HSE06 gives platinum hopping between interstitial positions in beta-N4Si3 (path: the lowest for long-range travel along one line, charge 0) (remark: not checked against measurements) a migration energy of 0.52 eV, a ΔV_m (> 0 if the migration barrier rises under compression) of -0.1 Å3, a ∂E_m/∂ε_biax in the (001) plane, tensile strain positive of -27 meV/%, a lower limit over orientations of the slope of hopping barrier versus tensile strain, uniaxial loading along [100] of -87 meV/% and a highest change in migration barrier per unit tensile strain over all orientations, uniaxial stress along [100] of 52 meV/%.
r2SCAN+rVV10 predicts that the reaction NMe3 → C3H8N* + H* (by C-H scission; NMe3 = trimethylamine) on bare W(110) (1.13 nm² cell) (remark: not checked against measurements) has a reaction energy to the adsorbed products relative to the separated reactants (annealed surface) of -2.44 eV.